Task: estimate the MACE-MPA-0 (machine-learned potential) result for Ni2PdTi2 [P4/mbm].
Answer: bulk modulus 145 GPa

Q: What does MACE-MPA-0 (machine-learned potential) give for GaLa2Te [R-3m]?
A: The bulk modulus is 44 GPa.

Q: What does DFT-PBEsol give for SrPb2Te2Se [Immm]?
A: The bulk modulus is 44 GPa.

Q: What does PET-MAD-S 1.6 (machine-learned potential) give for HfInN4Zr4 [Cm]?
A: The bulk modulus is 160 GPa.

Q: What does DFT-r2SCAN give for Nb2CoNi3 [P63/mmc] (remark: doubtful)?
A: The bulk modulus is 171 GPa.

Q: What does DFT-PBEsol give for O7P2Sr2 [C2/m]?
A: The bulk modulus is 82 GPa.

Q: What does r2SCAN+D3(BJ) give for Br4Cl2LuY [C2]?
A: The bulk modulus is 12 GPa.

Q: What does PET-OMAD-S (machine-learned potential) give for Au4Pd [I4/m]?
A: The bulk modulus is 172 GPa.

Task: estimate the PET-OMat-S (machine-learned potential) result for CoPt4 [R-3m].
Answer: bulk modulus 218 GPa

Q: What does SevenNet-0 (machine-learned potential) give for Ni2CuIn2 [P3m1]?
A: The bulk modulus is 115 GPa.

Q: What does SevenNet-l3i5 (machine-learned potential) give for AlBa2BiO6 [Fm-3m]?
A: The bulk modulus is 125 GPa.

Task: estimate the MACE-MPA-0 (machine-learned potential) result for InNiF6 [R-3].
Answer: bulk modulus 25 GPa

Q: What does SevenNet-0 (machine-learned potential) give for MgY2GeO6 [R-3]?
A: The bulk modulus is 134 GPa.

Task: estimate the PET-OMat-S (machine-learned potential) result for AgCr4Se8Zn [F-43m].
Answer: bulk modulus 69 GPa

Q: What does PET-OMAD-S (machine-learned potential) give for AsLa4PSe2 [C2]?
A: The bulk modulus is 69 GPa.

Q: What does PET-OMAD-S (machine-learned potential) give for AgAuGaSc [F-43m]?
A: The bulk modulus is 105 GPa.

Q: What does DFT-PBEsol give for GaIr5MoRh [Pmmm]?
A: The bulk modulus is 325 GPa.

Q: What does DFT-HSE06 give for CsI2 [C2/m]?
A: The bulk modulus is 7 GPa.

Q: What does PET-MAD-S 1.6 (machine-learned potential) give for LaYO3 [C2/m]?
A: The bulk modulus is 121 GPa.

Task: estimate the DFT-PBEsol result for C2GeHf4Si [P-6m2].
Answer: bulk modulus 169 GPa

Q: What does EAM (force field) give for Fe5NiPt4 [Pmmm]?
A: The bulk modulus is 189 GPa.

Task: estimate the DFT-PBEsol result for AlMo4W [P-1].
Answer: bulk modulus 247 GPa

Task: estimate the SevenNet-0+D3(BJ) (machine-learned potential) result for Bi4TeSe5 [Cm].
Answer: bulk modulus 37 GPa

Q: What does DFT-PBEsol give for HgMg2S3 [Fdd2]?
A: The bulk modulus is 58 GPa.

Task: estimate the DFT-r2SCAN result for LaO3Sc [R3c].
Answer: bulk modulus 135 GPa

Task: estimate the DFT-PBEsol result for Rb8Na4Bi3As [Imm2].
Answer: bulk modulus 13 GPa

Q: What does PET-OMat-S (machine-learned potential) give for Mo5Ta2Ti2 [Fmm2]?
A: The bulk modulus is 196 GPa.

Task: estimate the SevenNet-l3i5 (machine-learned potential) result for Pt4SeS3 [Pm-3m].
Answer: bulk modulus 136 GPa

Q: What does DFT-r2SCAN give for Co2Ge3La2PbSi2 [C2]?
A: The bulk modulus is 97 GPa.

Q: What does Stillinger-Weber (force field) give for Cd4S3Te [Cm]?
A: The bulk modulus is 56 GPa.

Q: What does DFT-HSE06 give for B2CrMg2MnY4 [I4/mmm]?
A: The bulk modulus is 63 GPa.

Task: estimate the DFT-PBEsol result for Al3CuPd2 [P-3m1].
Answer: bulk modulus 159 GPa